Compound & Theory & Remark & ε(0) \\
\hline
glassy AlSrTiHfOx (Al:Sr:Ti:Hf = 42:34:16:8) & DFT (r2SCAN) & a learned potential made the glass & 12.6 \\
glassy HfTaAlSiOx (Hf:Ta:Al:Si = 66:16:10:8) & DFT (r2SCAN) & a learned potential made the glass & 15.9 \\
glassy Ge–Si–Te–Se (24 at.% Ge, 10 at.% Si, 25 at.% Te and 41 at.% Se) & DFT (r2SCAN) & a learned potential made the glass & 12.3 \\
glassy In–Ge–Se (12 at.% In, 16 at.% Ge and 72 at.% Se) & DFT (r2SCAN) & a learned potential made the glass & 12.1 \\
amorphous Sn70Ga30 oxide & DFT (r2SCAN) & a learned potential made the glass & 14.2 \\
amorphous Ge35Se45Te20 & DFT (r2SCAN) & a learned potential made the glass & 12.3 \\
amorphous Al51Y31Hf18 oxide & DFT (r2SCAN) & a learned potential made the glass & 13.7 \\
glassy lanthanum hafnium oxide (Hf/(La+Hf) = 0.2) & DFT (r2SCAN) & a learned potential made the glass & 25.3 \\
glassy Al-Hf-Si-Y-O-N (cation ratio Al:Hf:Si:Y = 44:24:21:11, N/(N+O) = 0.16) & DFT (r2SCAN) & a learned potential made the glass & 11.3 \\
glassy SiBCN (atomic ratio Si:B:C:N = 46:15:11:28, density 2.865 g/cm³) & DFT (r2SCAN) & a learned potential made the glass & 13.2 \\
glassy TaNbGeOx (Ta:Nb:Ge = 52:41:7) & DFT (r2SCAN) & a learned potential made the glass & 19.1 \\
glassy Si0.935N0.065:H (23 at.% H, density 2.195 g/cm³) & DFT (r2SCAN) & a learned potential made the glass & 13.2 \\
glassy BCaOx (B:Ca = 69:31) & DFT (r2SCAN) & a learned potential made the glass & 7.44 \\
glassy tantalum hafnium zirconium oxide (Hf/(Ta+Hf+Zr) = 0.13, Zr/(Ta+Hf+Zr) = 0.09) & DFT (r2SCAN) & a learned potential made the glass & 20.1 \\
glassy Al-Hf-Si-O-N (cation ratio Al:Hf:Si = 38:33:29, N/(N+O) = 0.32) & DFT (r2SCAN) & a learned potential made the glass & 11.4 \\
amorphous Ti69Zr31 oxide & DFT (r2SCAN) & a learned potential made the glass & 28.8 \\
amorphous Si90Li10 oxide & DFT (r2SCAN) & a learned potential made the glass & 4.28 \\
amorphous Hf87Mg13 oxynitride with 50% N & DFT (r2SCAN) & a learned potential made the glass & 22.7 \\
glassy ZrLaSiOx (Zr:La:Si = 68:17:15) & DFT (r2SCAN) & a learned potential made the glass & 21.8 \\
amorphous Hf58Ge30Si12 oxide & DFT (r2SCAN) & a learned potential made the glass & 12.2 \\
glassy Si–As–Te–Se (17 at.% Si, 6 at.% As, 20 at.% Te and 57 at.% Se) & DFT (r2SCAN) & a learned potential made the glass & 10.3 \\
glassy B0.589N0.411:H (27 at.% H, density 2.656 g/cm³) & DFT (r2SCAN) & a learned potential made the glass & 9.30 \\
glassy silicon boron oxide (B/(Si+B) = 0.16) & DFT (r2SCAN) & a learned potential made the glass & 3.64 \\
amorphous Y51Si49 oxynitride with 12% N & DFT (r2SCAN) & a learned potential made the glass & 11.5 \\
glassy Si-Al-O-N (cation ratio Si:Al = 64:36, N/(N+O) = 0.55) & DFT (r2SCAN) & a learned potential made the glass & 8.31 \\
glassy Hf-Zr-O-N (cation ratio Hf:Zr = 54:46, N/(N+O) = 0.33) & DFT (r2SCAN) & a learned potential made the glass & 25.1 \\
glassy SnInGaAlOx (Sn:In:Ga:Al = 49:31:11:9) & DFT (r2SCAN) & a learned potential made the glass & 13.6 \\
glassy silicon boron oxide (B/(Si+B) = 0.14) & DFT (r2SCAN) & a learned potential made the glass & 3.67 \\
amorphous Ta75Ti14Hf11 oxide & DFT (r2SCAN) & a learned potential made the glass & 20.8 \\
glassy BaWTeOx (Ba:W:Te = 38:5:57) & DFT (r2SCAN) & a learned potential made the glass & 13.2 \\
glassy Si-Ca-Al-O-N (cation ratio Si:Ca:Al = 65:26:9, N/(N+O) = 0.44) & DFT (r2SCAN) & a learned potential made the glass & 9.29 \\
glassy Si-Y-Al-Mg-O-N (cation ratio Si:Y:Al:Mg = 73:11:10:6, N/(N+O) = 0.2) & DFT (r2SCAN) & a learned potential made the glass & 7.36 \\